Simulation summary

Y5Ag2Bi (I4/mcm); DFT (r2SCAN); electronic density of states at the Fermi level N(E_F) 0.90 per eV per atom
Na3Cr3VSe8 (R-3m); DFT (r2SCAN); electronic density of states at the Fermi level N(E_F) 0.27 per eV per atom
Ni7Pt5 (C2/m); DFT (r2SCAN); electronic density of states at the Fermi level N(E_F) 0.83 per eV per atom
Ba3In2Al3 (P63/mmc); DFT (r2SCAN); electronic density of states at the Fermi level N(E_F) 0.41 per eV per atom
Y4Ge7 (C2221); DFT (r2SCAN); electronic density of states at the Fermi level N(E_F) 0.29 per eV per atom
Ti3Rh2Sn3 (P-62m); DFT (r2SCAN); electronic density of states at the Fermi level N(E_F) 0.67 per eV per atom
ZrNiRuIn (F-43m); DFT (r2SCAN); electronic density of states at the Fermi level N(E_F) 0.59 per eV per atom
AgIn4Ga2 (Cc); DFT (r2SCAN); electronic density of states at the Fermi level N(E_F) 0.36 per eV per atom